First-principles data

| Formula | Symmetry | Theory | Energy of formation [eV/atom] |
|---|---|---|---|
| ordered Sc0.5In0.5N | Pna2_1 | r2SCAN | -1.0 |